DFT results

Task: estimate the B3LYP-D4/C-PCM with 12 explicit outer waters result for GeCl6²⁻ (aq) (octahedral, singlet).
Answer: av. Ge–Cl bond distance 2.342 Å, count of donated hydrogen bonds to outer-sphere water 0.00 and H-bond count with outer waters (solute as acceptor) 8